DFT results

Compound	Functional	Remark	Desorption rate constant at 200 °C, log10(k/s⁻¹)	Desorption rate constant at 300 °C, log10(k/s⁻¹)	Desorption rate constant at 400 °C, log10(k/s⁻¹)
HCHO/Mo(321)	detailed balance with unit sticking on optB88-vdW//rev-vdW-DF2	the same calculation in rev-vdW-DF2 missed its lab check on binding energies	-8.5	-4.0	-0.9
CF₄/W(110)	detailed balance with unit sticking on rev-vdW-DF2	this method missed its lab check on binding energies	13.5	13.6	13.6
CH₃/Rh(111)	detailed balance with unit sticking on r2SCAN+rVV10//rev-vdW-DF2	the same calculation in rev-vdW-DF2 missed its lab check on binding energies; the slab's lower magnetic state isn't used	-5.7	-1.8	0.8
Ru(C2H5)Cp(CO)2 adsorbed on Ru(10-11)	detailed balance with unit sticking on rev-vdW-DF2	this method missed its lab check on binding energies; some starts fell apart, so it may be short-lived	-16.1	-9.8	-5.4